[GGA-PBEsol] Ga4La2ScZr (P4/mmm, no. 123): density of states within about 0.2 eV of the Fermi level = 0.683 states/eV per atom
[DFT-LDA] Cd2HfN4Zr (Imma, no. 74), Imma atomic arrangement with 46% mixed pairs (remark: doubtful: it includes the strain energy of another functional's geometry): formation energy = -1.25 eV per atom
[GGA-PBEsol] Ti6IrCu (I4/mmm): density of states within about 0.2 eV of the Fermi level = 0.984 states/eV per atom
[SevenNet-l3i5 (machine-learned potential)] Au2CTa2 (R-3m, no. 166): formation energy = -0.40 eV per atom
[HSE06 hybrid DFT] AgPo2Y (R-3m, no. 166) (remark: doubtful: it includes the strain energy of another functional's geometry): formation energy = -0.83 eV per atom
[GGA-PBEsol] RbAlP (C2/m): formation energy = -0.46 eV per atom
[DD-PBE0] La3NbO7 (Cmcm), +2.4% uniaxial strain along [010]: calculated smallest direct gap = 4.934 eV
[HSE06 hybrid DFT] Ba3In2O6 (I4/mmm, no. 139), ε_biax = -2.4% in the (001) plane: extinction coefficient at 589 nm = 0.000, refractive index at 193 nm = 2.280, extinction coefficient at 193 nm = 0.353